| compound | system | method | remark | nuclear quadrupole coupling constant C_Q of ¹⁷O [MHz] |
|---|---|---|---|---|
| amorphous In-Ga-Zn oxide (In:Ga:Zn = 10:1:1) | O atom (bonded to 3 In; to 4 In without the defect; 1.83 Å from the defect) at an O vacancy holding one H (charge -1; as H on metal; the missing O was bonded to 4 In; nearest metals In at 2.2 Å, In at 2.2 Å, In at 2.2 Å, In at 2.3 Å and In at 3.6 Å) | LAK on r2SCAN geometries | such values missed their lab check; a learned potential made the glass; it may ionize in a larger cell; metals trap two of the electrons, and in HSE06 such forms are almost never as stable as charge +1; the sign means little, as η is near 1 | -2.45 |
| a-InGaZnO₄ (low density, 5.24 g/cc) | O atom (bonded to 1 In and 3 Zn at 1.91 to 2.25 Å), non-defective cell, melt-quench realization 2 | r2SCAN with semicore states | such values missed their lab check; a learned potential made the glass | 2.10 |
| amorphous indium gallium zinc oxide with an atomic ratio of In:Ga:Zn = 1:2:1 | O atom (bonded to 1 In and 3 Ga at 1.91 to 2.58 Å), non-defective cell, melt-quench realization 3 | HSE06 on r2SCAN geometries | such values missed their lab check; a learned potential made the glass | 4.84 |
| amorphous indium gallium zinc oxide with an atomic ratio of In:Ga:Zn = 4:2:3 | O atom (bonded to 3 In and 1 Zn; 3.80 Å from the defect) at interstitial H (charge -1; as H on metal; nearest metals Ga at 1.8 Å, In at 1.8 Å, Zn at 2.5 Å, In at 2.8 Å and Ga at 2.8 Å) | HSE06 on r2SCAN geometries | such values missed their lab check; a learned potential made the glass; usually not the lowest form at this charge | 3.02 |